Neutral v_Y in trigonal Mg₃Y₃RhCuZn (space group P3) (pure-element reservoirs, 27-atom supercell) was studied in DFT (PBEsol), where its formation energy equals 2.77 eV.
Within r2SCAN meta-GGA, neutral Baᵢ in rhombohedral BaIrZnIn (space group R3m) (pure-element reservoirs, 32-atom supercell) is found to have a formation energy of 1.32 eV.
Neutral v_P (site 1 of 2) in monoclinic Ga₄PAs₃ (space group Pm) (pure-element reservoirs, 32-atom supercell) was studied in BLYP (remark: doubtful: it includes the strain energy of another functional's geometry), where its formation energy equals 2.32 eV.
Within SevenNet-0 (machine-learned potential), a neutral Sr-on-Sb antisite in BaSrAgSb (space group F-43m) (32-atom cell, from the pure elements) is found to have a formation energy of 2.12 eV.
Neutral v_In (site 2 of 2) in trigonal ScIn₂N₃ (space group P3m1) (pure-element reservoirs, 24-atom supercell) was studied in DFT (PBEsol) (remark: doubtful: the cell isn't fully relaxed), where its formation energy equals 6.43 eV.
Neutral Hg_Cd (site 3 of 6) in rhombohedral Cd₆HgSe₇ (space group R3m) (pure-element reservoirs, 42-atom supercell) was studied in DFT (PBEsol), where its formation energy equals 0.75 eV.
Within mBEEF, neutral v_Ta (next to 4 Au, 4 Nb and 6 Ta) in tetragonal Ta₃Nb₂Au (space group P4/mmm) (pure-element reservoirs, 24-atom supercell) (remark: doubtful: it includes the strain energy of another functional's geometry) is found to have a formation energy of 2.20 eV.
Neutral v_Ni (3-fold site) in monoclinic Ti₄NbNi₃Ge₄ (space group Pm) (pure-element reservoirs, 24-atom supercell) was studied in r2SCAN+rVV10, where its formation energy equals 1.86 eV.
A neutral Al interstitial in YNi2Al2 (space group I4/mmm) (30-atom cell, from the pure elements) was studied in r2SCAN meta-GGA, where its formation energy equals 2.07 eV.
A neutral Bi-on-Au antisite (site 2 of 4) in Au8Cu4Bi (space group C2/m) (26-atom cell, from the pure elements) was studied in r2SCAN+SOC (remark: doubtful: it includes the strain energy of another functional's geometry), where its formation energy equals 0.55 eV.
Within r2SCAN+rVV10, neutral Biᵢ in rhombohedral Ge₃Bi₂S₆ (space group R3m) (pure-element reservoirs, 33-atom supercell) is found to have a formation energy of 0.85 eV.
A neutral Co vacancy in Co2Pt (space group I4/mmm) (27-atom cell, Pt-rich) was studied in r2SCAN meta-GGA (remark: doubtful: it includes the strain energy of another functional's geometry), where its formation energy equals 1.10 eV.